DFT results

nitrogen vacancy near the Al2SiO5/GaN(0001) interface (in GaN, 0.8 Å from interface 2 (GaN (000-1), N face, against Al2SiO5), 3 Ga + 1 Si neighbours) was studied in r2SCAN (remark: one site in one model; shallow levels aren't counted; includes a wider rearrangement of the stack), where its stable charge with the Fermi level at the VBM of GaN equals 3 e and its stable charge with the Fermi level at the CBM of GaN equals 1 e.
Within HSE06, an N-vacancy defect near the interface of pseudomorphically strained Al0.5Ga0.5N on GaN(0001) (6.1-Å depth in Al0.5Ga0.5N relative to interface 1, where Al0.5Ga0.5N meets the (0001) Ga-face of GaN, 2 bonds to Al and 2 to Ga) (remark: one site in one model; shallow levels aren't counted) is found to have a stable charge with the Fermi level at the VBM of GaN of 3 e and a stable charge with the Fermi level at the CBM of GaN of 1 e.
an O vacancy with added S near the interface of Al2O3 on GaN(0001) (0.8 Å into the amorphous Al2O3 from interface 1, the Ga face, (0001), of GaN against Al2O3) was studied in HISS (remark: one site in one model; shallow levels aren't counted; includes a wider rearrangement of the stack), where its stable charge with the Fermi level at the VBM of GaN equals 2 e and its stable charge with the Fermi level at the CBM of GaN equals 0.00 e.
interstitial hydrogen close to the interface between Si3N4 and GaN(1-100) (2.2 Å into GaN from interface 2, charge +1 configuration bonded to 1 N, charge -1 configuration bonded to 3 Ga) was studied in HISS (remark: one site in one model; shallow levels aren't counted; its rebonding leaves an atom further out short of a bond), where its stable charge with the Fermi level at the VBM of GaN equals 1 e and its stable charge with the Fermi level at the CBM of GaN equals -1 e.
a V_O–H complex near the SiO2/polar GaN interface (a-SiO2/GaN(000-1) N-face, interface 2, 1.4 Å into the a-SiO2) was studied in r2SCAN (remark: one site in one model; shallow levels aren't counted; the passivant doesn't stay bonded at the defect; a nearby site is lower; a lower state of another sort isn't counted; includes a wider rearrangement of the stack), where its stable charge with the Fermi level at the VBM of GaN equals 3 e and its stable charge with the Fermi level at the CBM of GaN equals 1 e.
Within TASK, gallium vacancy in the vicinity of the interface between a pseudomorphic Al0.25Ga0.75N layer and GaN(0001) (4.2 Å into the Al0.25Ga0.75N from interface 1, the Ga face, (0001), of GaN against Al0.25Ga0.75N) (remark: one site in one model; shallow levels aren't counted; the defect moves or rebonds away from this site) is found to have a stable charge with the Fermi level at the VBM of GaN of 3 e and a stable charge with the Fermi level at the CBM of GaN of -3 e.